Simulation summary

- AgGaSeSO8 [Cm, no. 8]: DFT (r2SCAN) (remark: doubtful: the cell and its end members may not have kept one structure) energy of mixing from AgGaSe2O8 and AgGaS2O8 in the C2/m structure 6.694 meV/atom